Ba2LaInO5 (Cmc21) | DFT-r2SCAN | εs 20.2
triclinic MgMo2O10P2 (P1) | r2SCAN+U and HSE06 | εs 10.7
PbFCl-type CaHCl (P4/nmm) | DFT-r2SCAN | εs 9.8
monoclinic Ga2Te3 (Cc) | r2SCAN and r2SCAN+rVV10 | εs 13.2
rhombohedral InSmBa3S6 (R-3c) | r2SCAN and r2SCAN+rVV10 | εs 14.8
monoclinic GeAsSe (C2/m) | r2SCAN and r2SCAN+rVV10 | εs 12.1
Ba3OSe2 (C2/c) | r2SCAN and r2SCAN+rVV10 | εs 14.2
monoclinic CrMgP2O7 (C2) | r2SCAN+U and HSE06 | εs 11.7
BiTeO4 (C2) | DFT-r2SCAN | εs 39.2; vs measured: BiTeO4 (phase not stated): static permittivity 39 (ceramic, microwave frequency, sintered in oxygen)
CuMnSbO6 (P42nm) | r2SCAN+U and HSE06 | εs 16.3
Sr3Ca3As4P2 (P-62m) | r2SCAN and r2SCAN+rVV10 | εs 11.6
monoclinic Ca3Si2As4 (P21/c) | DFT-r2SCAN | εs 15.1
rhombohedral BaNb2O11P2 (R-3c) | DFT-r2SCAN | εs 25.5
monoclinic SnBaGeO5 (C2/c) | DFT-r2SCAN | εs 11.7
monoclinic NiMg5O6 (C2/m) | r2SCAN+U and HSE06 | εs 9.8
W3Te2Se4 (P-6m2) | r2SCAN and r2SCAN+rVV10 | εs 12.7
hexagonal In2ZnS4 (P63mc) | r2SCAN and r2SCAN+rVV10 | εs 11.9
monoclinic MoO8N2 (P21/c) | r2SCAN and r2SCAN+rVV10 | εs 4.8
BaAsF5 (P-1) | DFT-r2SCAN | εs 10.9
InGa2N3 (Cc) | DFT-r2SCAN | εs 11.3
hexagonal Li3Sb (P63/mmc) | DFT-r2SCAN | εs 11.5
BaCa3S4 (P63/mmc) | r2SCAN and r2SCAN+rVV10 | εs 10.8
orthorhombic RuGaSr4O8 (Cmmm) | r2SCAN and HSE06 | εs 19.9
hexagonal NdPO4 (P6222) | DFT-r2SCAN | εs 7.7; vs measured: NdPO4 (P21/c): static permittivity 10.3 (ceramic, microwave frequency)